According to PBEsol ΔSCF on r2SCAN+rVV10 geometries, a surface N atom (bonded to H and 2 Si, and to Hf of the adsorbate; 0.7 Å below the adsorbate-free surface's top heavy atom) beside intact adsorbed Hf(NMe2)4 on non-crystalline Si3N4 with 4.3 F and 4.3 NH terminations per nm² (coverage 0.86 per nm²) (remark: its lab check passed, but had no case like this; one small patch, and a learned potential made the glass; the surface is metastable, as it has a lower form) has a binding energy Eb of the nitrogen 1s level with respect to the vacuum level of the surface without adsorbates (calibrated to one measured line) of 403.11 eV and a N 1s binding energy shift relative to the substrate peak of 0.18 eV.